Compound, Space group, Case, Functional, Result
magnesium nickel ruthenium oxide Mg5Ni2RuO8, I4/mmm, -, DFT-r2SCAN, bulk elastic modulus 189 GPa
TiTa2O7, Pnna, no spin, r²SCAN+rVV10, volume 11.3 Å³/atom
AlPO4, Fd-3m, (111) slab, DFT-r2SCAN, specific surface energy 1.08 J m⁻²
Ni2Pd3, I4/mmm, -, DFT-r2SCAN, volume 13.4 Å³/atom